[r2SCAN] Ba₂LaGaO₅ (No. 57): theoretical band-gap energy = 4.23 eV
[r2SCAN+rVV10, averaged at 300 K] ZnBe₂I₄Br₂ (No. 118): mean hole effective mass mh* = 2.37 m₀
[HSE06] CsRbSeO₃ (No. 164): theoretical band-gap energy = 5.56 eV
[r2SCAN+rVV10] RbNaO (P4/nmm): volume per atom = 17.4 Å³/atom
[r2SCAN+rVV10] Rb2Hg3PbBi4 (P4mm): volume per atom = 33.9 Å³/atom
[PBEsol] LuPb (No. 63): theoretical band-gap energy = 0.00 eV
[r2SCAN] CsLiWO4 (P63), no spin: volume per atom = 19.5 Å³/atom
[r2SCAN+rVV10] InAlSe₃ (No. 36): volume per atom = 25.7 Å³/atom